- non-crystalline Al₂O₃, reaction Al-O + NH3 → Al-NH2 + H-O of one molecule with one Al-O bond, single representative site, r(Al–O) = 1.91 Å, 5 O on the attacked Al, 4 Al on the leaving O, angles to the bond 91°/92°/156°: r2SCAN on r2SCAN+rVV10 geometries (remark: not checked against measurements; a learned potential made the glass; other bonds change too; the search is unsure in glasses with a metal; the starting state may be no true minimum) initial-state energy (molecule next to the bond) referenced to the free gas and the bare glass 1.00 eV
- 2H-tungsten diselenide, K replacing W (K(W)): G0W0@r2SCAN + r2SCAN+rVV10 relaxation energies (remark: not converged with the cell's size; not checked against measurements) charge-state transition level (-/2-) referenced to the VBM 0.89 eV
- reaction Ru(tmm)(CO)3(g) + SiH3N(CH3)2(g) → RuSi(s) + CH3NCH2(g) + 4/3 CH3CCH(g) + 3 CO(g) + 7/3 H2(g), tmm: trimethylenemethane: r2SCAN+rVV10//rev-vdW-DF2 (remark: this method missed its lab check, putting depositions too far uphill) electronic energy change of the reaction, ΔE 4.88 eV, reaction free energy at 200 °C with each gas at 1 bar 0.49 eV, reaction free energy at 300 °C with each gas at 1 bar -0.31 eV, reaction free energy at 400 °C with each gas at 1 bar -1.11 eV
- bare Ru(0001) slab, reaction HfCp(OMe)3 → C8H13HfO3* + H* (by C-H scission; HfCp(OMe)3 = (cyclopentadienyl)trimethoxohafnium) at a full inhibitor layer of bis(dimethylamino)dimethylsilane (bound by SiMe2(NMe2)2 → SiC6H17N2* + ½ H2; 1.9 per nm²), supercell area 1.57 nm², p_gas = 10 Pa: transition-state theory on rev-vdW-DF2//r2SCAN+rVV10 (remark: not checked against measurements; an unconfirmed saddle; assumes that the H is carried off; with estimated vibrations) log₁₀ of the net reaction rate per surface site (s⁻¹) at 150 °C, side reactions ignored -11.0, log₁₀ of the net reaction rate per surface site (s⁻¹) at 250 °C, side reactions ignored -10.1, log₁₀ of the net reaction rate per surface site (s⁻¹) at 350 °C, side reactions ignored -9.4
- a-InZnO (In:Zn = 1:1), O atom (bonded to 2 In and 1 Zn; 3.14 Å from the defect) at an O vacancy holding two H (charge 0; as two H on metals; the missing O was bonded to 4 In; nearest metals In at 2.1 Å, In at 2.2 Å, In at 2.2 Å, In at 2.3 Å and Zn at 3.5 Å): LAK on r2SCAN geometries (remark: such values missed their lab check; a learned potential made the glass) C_Q (e²qQ/h) of ¹⁷O 3.33 MHz
- monoclinic hafnium dioxide (#14), Li replacing Hf (Li(Hf)), net charge -3 e: r2SCAN net atomic charge from Bader analysis for one O atom 1.9 Å from the center of the defect -1.27 e, net atomic charge from Bader analysis for one O atom 2.0 Å from the center of the defect -1.27 e, net atomic charge from Bader analysis for one O atom 2.2 Å from the center of the defect -1.27 e, net atomic charge from Bader analysis for one O atom 2.3 Å from the center of the defect -1.32 e, net atomic charge from Bader analysis for one O atom 2.4 Å from the center of the defect -1.31 e, net atomic charge from Bader analysis for one O atom 2.5 Å from the center of the defect -1.33 e
- a free-standing (001) film of 4 cation layers cut from polar orthorhombic (Pca21) ZrO2, polar axis c, with 2 × (O replaced by 2 F) on each face per 27 Å² cell, faces named by its polarization as cut: r2SCAN+rVV10 (remark: not checked against measurements; the film left that phase as it relaxed, and what it became depends on the search) average Bader charge per cation in cation layer 1 from the P+ surface 2.78 e, average Bader charge per cation in cation layer 2 from the P+ surface 2.68 e, average Bader charge per cation in cation layer 3 from the P+ surface 2.68 e, average Bader charge per cation in cation layer 4 from the P+ surface 2.78 e
- non-crystalline In–Ga–Zn oxide with [In]:[Ga]:[Zn] = 3:1:2, In atom (neighbours O at 2.02, 2.05, 2.14, 2.25, 2.43 and 2.46 Å; nearest metal Ga at 3.09 Å; 3.33 Å from the defect) at interstitial H (charge 0; as H on metal; nearest metals Zn at 1.7 Å, Zn at 1.9 Å, Zn at 2.7 Å, In at 3.0 Å and Zn at 3.1 Å): HSE06 on r2SCAN geometries (remark: a learned potential made the glass; the structure isn't a minimum in HSE06; this method's Ga and In couplings were 30 to 70% too small in two measured radicals; the isotropic part lacks core polarization; this form is never the stable one in HSE06) ¹¹⁵In isotropic hyperfine coupling constant -21.7 MHz, principal ¹¹⁵In hyperfine coupling constant of least magnitude -21.1 MHz, second-strongest principal hyperfine coupling to the indium-115 nucleus -21.9 MHz, largest-magnitude principal value of the ¹¹⁵In hyperfine tensor -22.0 MHz
- non-crystalline In–Ga–Zn oxide with [In]:[Ga]:[Zn] = 1:4:1, O atom (bonded to 1 In and 2 Ga at 1.82 to 2.14 Å), undefected host, quenched structure no. 1: HSE06 on r2SCAN geometries (remark: such values missed their lab check; a learned potential made the glass) C_Q (e²qQ/h) of ¹⁷O 5.82 MHz
- TiN(001)/m-HfO₂(010)/TiN(001) (+7.5 O/nm²), O atom (bonded to 2 Ti at 1.73 to 2.19 Å and 1 Hf at 2.10 Å; 3.0 Å from the defect's centre; 2.1 Å into the monoclinic HfO2(010) from the electrode's outer plane) at Al on Hf's site (3.4 Å into the monoclinic HfO2(010) from the electrode's outer plane) in a stack: LAK ΔSCF on r2SCAN geometries (remark: atoms' shifts narrowly missed their lab check; one small model of the interface) change in the same atom's O 1s binding energy on introducing the defect 0.03 eV
- NiAl (Pm-3m), Zr migration by the vacancy mechanism, on Al's site, paired with a vacancy of Al, rich limits set by the pure elements or spontaneous vacancies, ignoring other compounds: r2SCAN (remark: this method missed its lab check; an upper bound; diffusion in real samples may be far faster) Ea for diffusion, equilibrium cv, Ni-rich 2.69 eV, Ea for diffusion, equilibrium cv, Al-rich 3.75 eV
- otherwise H-covered 4H-SiC(0001) with bilayer steps, reaction C2H4(g) → C2H4* (addition to dangling bonds; one C atom bonds to each site) at an atom of a step's edge and the lower terrace's nearest (bare C and bare Si), 2.62 nm² cell: transition-state theory on RPBE//r2SCAN+rVV10 (remark: r2SCAN+rVV10 missed its lab check on barriers) decadic logarithm of the rate per available site in 1/s, from the gas phase over the barrier, at 1 Torr and 1100 °C 1.0, decadic logarithm of the rate per available site in 1/s, from the gas phase over the barrier, at 1 Torr and 1350 °C 1.4, decadic logarithm of the rate per available site in 1/s, from the gas phase over the barrier, at 1 Torr and 1600 °C 1.7
- HF + Y(OH)₂(OY(OH)₂(H₂O))(H₂O) = YF(OH)₂(H₂O) + Y(OH)₃(H₂O) (aqueous, left to right), 1 mol dm⁻³ in pure water, undissociated forms, no explicit solvent: ωB97M-V/C-PCM//B3LYP-D4 (remark: checked against only a few measurements) reaction Gibbs energy ΔrG at 25 °C -15.6 kJ mol⁻¹
- a-Si₃N₄ with 4.3 NH₂/nm² and 4.3 NH/nm², full inhibitor layer of CF3COOH (bound by CF3COOH + NH2* → C2O2F3* + NH3), 1.16 nm² slab cell, inhibitor loading 3.4 molecules/nm²: rev-vdW-DF2//r2SCAN+rVV10 (remark: r2SCAN+rVV10 missed its lab check on layers' densities and losses; one patch of a glass that a learned potential made; the slab has a lower form) average ΔE of reaction per molecule -0.56 eV, re-adsorption reaction energy of the least strongly bound molecule -0.30 eV
- isolated Cu adatom on H-passivated Si(111) with one H per top-layer Si atom: r2SCAN+rVV10 (remark: this method missed its lab check on metal adatoms; the adatom is metastable, as it's lower once it enters or rearranges the surface) energy of adsorption from the free atom (negative for stable adsorption) -1.506 eV
- HfO₂:(Gd,Nb) in the polar Pca2₁ phase, on 6.25% and 6.25% of cation sites respectively, stress-free, one Hf₂₈Gd₂Nb₂O₆₄ SQS, homogeneous ferroelectric reversal, oxygen shifting across the cation planes via the Pbcm phase: PBEsol (remark: the same calculation in r2SCAN+rVV10 missed its lab check; real films switch at far lower fields) intrinsic coercive field for forward switching, from the steepest slope of the energy path 18.2 MV/cm, homogeneous-switching coercive field from the path's steepest slope, backward 17.7 MV/cm
- hydroxylated α-quartz SiO₂(0001) (9.7 geminal silanols/nm²), ordered monolayer of the silanetriol C10H7F17O3Si (O-H* + R-Si(OH)3 → O-Si(OH)2R* + H2O, R = 1H,1H,2H,2H-perfluorodecyl): BEEF-vdW on rev-vdW-DF2 geometries (remark: this kind of calculation missed its lab check; the silanes aren't cross-linked) packing density with the lower energy per molecule (2.44 vs. 3.25) 2.44 molecules/nm²
- gas-phase oxygen atom transfer reaction RhCl(CO)₂ + N₂O → RhOCl(CO)₂ + N₂: ωB97M-V//ωB97X-D3(BJ) (remark: this method missed its lab check on transition metals' reaction enthalpies) reaction enthalpy ΔHr (298 K) -66.6 kJ mol⁻¹, reaction Gibbs free energy (T = 100 °C, p = 1 bar) -70.1 kJ mol⁻¹, reaction Gibbs free energy (T = 200 °C, p = 1 bar) -71.2 kJ mol⁻¹, reaction Gibbs free energy (T = 300 °C, p = 1 bar) -72.4 kJ mol⁻¹, reaction Gibbs free energy (T = 400 °C, p = 1 bar) -73.6 kJ mol⁻¹
- AlN(0001) with 3/4 ML NH₂ and 1/4 ML NH₃ on the top-layer Al atoms, reaction N-H* + Ru(dmpd)2 → N-Ru(dmpd)* + Hdmpd (Ru(dmpd)2 = bis(2,4-dimethylpentadienyl)ruthenium), 1.00 nm² of surface per supercell: ωB97M-V//r2SCAN+rVV10 (remark: not checked against measurements; the polar slab has an unscreened field) ΔEr for forming the adsorbed products from the non-interacting reactants 1.78 eV, ΔEr for non-interacting reactants going to non-interacting products 3.04 eV, overall reaction energy, separated reactants to separated products (annealed surface) -0.29 eV, product desorption energy 1.26 eV
- nitrogen substituting for oxygen in amorphous InGaZnO₄ generated with a cooling rate of 3 K/ps, original O-site coordination: 1 Zn + 2 In at 1.99, 2.03 and 2.05 Å, respectively: DD-PBE0 (remark: a learned potential made the glass; not checked against measurements, and a related check on crystals missed; a single hole may be bound too weakly; one site in one model) charge-state transition level (+/0) under the CBM 1.55 eV, charge-state transition level (0/-) under the CBM 1.20 eV, charge-state transition level (+/0) referenced to the VBM 2.12 eV, charge-state transition level (0/-) referenced to the VBM 2.48 eV
- Al3Sc (Pm-3m), interstitial Al: r2SCAN (remark: not checked against measurements; no saddle was resolved above the path's highest minimum; the saddle point is unconfirmed) ΔVm 0.0 Å^3, Vineyard attempt frequency 0.42 THz, imaginary mode frequency at the transition state (absolute value) 0.4 THz
- disordered RuO₂ adlayer on Ru(0001) with surface OH coverage of 3.8 per nm² (model of native RuOx on Ru), HfCl4 adsorbed on a full inhibitor layer of acetylacetone (enol) (bound by Hacac + OH* → C5H7O2* + H2O; 2.5 per nm²), less one molecule per cell,, 1.57 nm² of surface per supercell: r2SCAN+rVV10 (remark: one patch of a glass that a learned potential made) shortest Cl–Ru distance between the molecule and the surface (Cl in the molecule, Ru in the surface) 2.40 angstrom, shortest Hf–O distance between the molecule and the surface (Hf in the molecule, O in the surface) 2.10 angstrom, precursor Hf height above the top non-hydrogen atom of the undisturbed layer -2.6 angstrom, adsorbate net charge from Bader analysis 0.06 e
- reaction Al(CH3CH(CH2)CH3)(Me-amd)* → Al(Me-amd)* + CH3CH(CH2)CH3* on Al-terminated RuAl(100), Me-amd: N,N'-dimethylacetamidinate: RPBE//rev-vdW-DF2 (remark: the barrier may be far too high, as the path may not begin at the reactant's lowest pose) activation energy from the adsorbed reactant 1.27 eV
- orthorhombic (Pca2_1) Hf₀.₅Zr₀.₅O₂(111) ferroelectric capacitor with Ru(0001) electrodes at zero bias, ordered alloy, 6 cation layers thick, Ru (hcp) strained to the film's in-plane lattice, single down-polarized domain, abrupt interfaces, polarization zero at cubic fluorite, top interface enriched by 1/4 O per topmost cation: r2SCAN+rVV10 (remark: not checked against measurements) Pz(film center)/Pz(bulk) 107 %
- gas-phase reaction CF3I → CF3 + I: a collision-limit estimate on ωB97M-V//PBE0-D3(BJ) (remark: not checked against measurements) log10 of an upper bound on the high-pressure rate constant in s⁻¹ at 200 °C -7.1, log10 of an upper bound on the high-pressure rate constant in s⁻¹ at 300 °C -2.9, log10 of an upper bound on the high-pressure rate constant in s⁻¹ at 400 °C 0.0
- ZnI₂ on the (111) surface of copper: optB88-vdW//rev-vdW-DF2 (remark: the same calculation in rev-vdW-DF2 missed its lab check on binding energies; an adsorbate has partly split; close to its periodic image, so may depend on the cell's size; some starts fell apart, so it may be short-lived) adsorption free energy in the harmonic approximation at 200 °C and 10 Pa -0.73 eV, adsorption free energy in the harmonic approximation at 300 °C and 10 Pa -0.50 eV, adsorption free energy in the harmonic approximation at 400 °C and 10 Pa -0.26 eV
- Y₂O₃ bulk (Ia-3), etch reaction 1/2 Y2O3(s) + 3 Hhfac(g) → Y(hfac)3(g) + 1.5 H2O(g): HSE06-D3(BJ)//r2SCAN+rVV10 (remark: only r2SCAN+rVV10 has a lab check's verdict) total reaction energy per atom removed -0.56 eV
- gas-phase dissociative ionization e⁻ + GeCl3(acac) → GeCl3 + acac⁺ (rearranged) + 2 e⁻, acac: acetylacetonato: B2GP-PLYP-D3(BJ)//ωB97X-D3(BJ) (remark: not checked against measurements) thermodynamic energy threshold E_thr at 0 K 11.47 eV
- gaseous TaO(OMe)3, name: trimethoxooxotantalum: PBE0-D3(BJ)//ωB97X-D3(BJ) (remark: not checked against measurements) IE_v 9.81 eV, adiabatic ionization potential 9.17 eV
- Al3 Ru2 (#139), native Ru interstitial (Ruᵢ): PBEsol (remark: the same calculation in r2SCAN missed its lab check on diffusion in compounds; a lower path may exist; uses lower magnetic states in which it wasn't relaxed) Em in the basal plane 0.27 eV, Q⊥c (formation plus migration), stoichiometric crystal at 300 °C 6.39 eV, migration energy along the c axis 0.35 eV, Q∥c (formation plus migration), stoichiometric crystal at 300 °C 6.47 eV
- the gas-phase dissociation AcOMe → CH3OCO + CH3, parent molecule: methyl acetate: r2SCAN-D4//ωB97X-D3(BJ) (remark: not checked against measurements) bond strength (BDE, 0 K) 3.72 eV
- interstitial H at the Σ11 (113)[1-10] symmetric tilt grain boundary in fluorite CoSi2, number of solute atoms per unit GB area = 2.13 nm⁻²: LAK + Landauer transport (remark: the same calculation in r2SCAN missed its lab check on pure metals' clean boundaries) solute-induced increase in specific grain boundary resistance 0.51 fΩ m², AR 2.56 fΩ m², mean electron reflection probability 67.1 %, Landauer G/A 0.2623 ×10¹⁵ S/m²